Crystal	Symmetry	Functional	Remark	E_f [eV per atom]
CaZnPH	R-3m, rhombohedral	N12	-	-0.6
ReFe4	I4/mmm, tetragonal	SCAN	doubtful: it includes the strain energy of another functional's geometry	0.0
Ba3OS2	P-3m1	HSE06	-	-2.3
RbZnSb	P6_3/mmc, hexagonal	SevenNet-0+D3(BJ) (machine-learned potential)	-	-0.4
LiAgS	Cmme	HSE06	-	-0.8
Ba3CuN2O	P4/mmm, tetragonal	LDA	-	-1.4
Al2C	P-3m1, trigonal	PET-MAD-S 1.6 (machine-learned potential)	-	0.0
NbNi2	Fd-3m, cubic	vdW-DF	-	-0.2